DFT results

r²SCAN predicts that Na3Nb3MoO12 [R-3, No. 148] has a ρ of 4.07 g/cm^3, a decomposition energy ΔEd (compound minus competing phases) of 40 meV per atom and an E_coh of 5.86 eV atom⁻¹. r²SCAN gives Pb2CdS3 [C2/m, No. 12] an ion-clamped dielectric constant (r²SCAN) of 11.50. HSEsol gives Sc16PoTe8S15 [Cmm2, No. 35] a cell volume per atom of 24.6 Å³/atom. r²SCAN gives La2CdAsP3 [P2_1, No. 4] a bulk modulus B of 68 GPa.